DFT results

Task: estimate the DFT-HSE06 result for Be$_4$ZrN$_4$ (C2/c, monoclinic).
Answer: p-type Fermi surface complexity factor calculated with the HSE06 hybrid functional 1.2, minimum effective mass of holes over all directions at the HSE06 level 0.47 m_e, maximum effective mass of holes over all directions with the HSE06 hybrid functional 2.04 m_e, minimum same-k energy spacing between the topmost valence band and the next near the valence band maximum in HSE06 0.15 eV, assured hole Fermi surface complexity factor (HSE06) 1.2 and assured hole DOS mass m$_{dh}$ calculated with the HSE06 hybrid functional 0.97 m_e

Task: estimate the r2SCAN+rVV10 result for the (10$\bar{1}$1) surface plane of Sr$_3$Pt$_2$ (R$\bar{3}$, rhombohedral).
Answer: WF 2.81 eV

Q: What does DFT-r2SCAN give for NbAgHg (Cmme, orthorhombic)?
A: The density ρ is 11.49 g/cm³, the energy relative to competing phases is 108 meV atom⁻¹, the energy of cohesion is 3.13 eV atom⁻¹ and the D(E$_F$) is 0.53 per eV per atom.

Task: estimate the DFT-r2SCAN result for Ba$_4$Sc$_3$TcO$_{12}$ (P4/mmm, tetragonal).
Answer: density ρ 5.77 g/cm³, energy of cohesion 6.11 eV atom⁻¹ and D(E$_F$) 0.06 per eV per atom

Task: estimate the DFT-HSE06 result for CaU$_2$O$_2$Cl$_{10}$ (P$\bar{1}$, triclinic).
Answer: calculated minimum vertical gap between the valence and conduction bands 3.19 eV and calculated band-gap energy (incl. SOC) 2.93 eV

Task: estimate the r2SCAN+U result for Mg$_{35}$Mn$_4$GeO$_{40}$ (C2/m, monoclinic).
Answer: K$_0$ 164 GPa

Task: estimate the r2SCAN+U result for Ca$_7$Mn$_8$AsTe$_8$O$_{48}$ (P1, triclinic).
Answer: volume per atom 12.4 Å3/atom

Q: What does the study of adsorption in HSE06 (starting from r2SCAN+rVV10's structures) give for the (10$\bar{1}$4) surface plane of silver bismuth sulfide (AgBiS$_2$) (R$\bar{3}$m, rhombohedral)?
A: The adsorption energy E$_{ads}$ of O at the HSE06 level is 1.99 eV, the adsorption energy E$_{ads}$ of S at the HSE06 level is 0.52 eV and the oxygen adsorption energy minus sulfur adsorption energy with the HSE06 hybrid functional is 1.47 eV.